Computed values

C49-TiSi2, (021) slab, slab: large by the study of adsorption in BEEF-vdW (on RPBE's structures) → Bayesian error estimate σ for the adsorption energy of chlorine (BEEF-vdW) 0.14 eV, BEEF-vdW uncertainty in the adsorption energy of OH 0.15 eV, BEEF-vdW ensemble uncertainty in the adsorption energy difference between Cl and OH 0.09 eV
half-Heusler MgPtSb (space group F-43m), (111) surface, slab: large by the study of adsorption in BEEF-vdW (on RPBE's structures) → Bayesian error estimate σ for the adsorption energy of chlorine (BEEF-vdW) 0.19 eV